First-principles data

DFT-PBEsol predicts that NaAgCl2 (space group Pmmn) (2 + 2 superlattice) has a total (electronic + ionic) dielectric constant of 9.
DFT-PBE predicts that anatase-type ZrO2 (space group I41/amd) has a total (electronic + ionic) dielectric constant of 17. When ZrO2 (phase not stated) is measured, the static permittivity is 25 (gate dielectric).